DFT results

An In atom (bonded to 6 O at 2.09 to 2.45 Å) in amorphous InGaZnO₄ quenched at 270 K/ps (defect-free, quenched sample 1) was studied in r²SCAN with semicore states (remark: such values missed their lab check, which had only other elements; a learned potential made the glass), where its C_Q(¹¹⁵In) equals 208 MHz.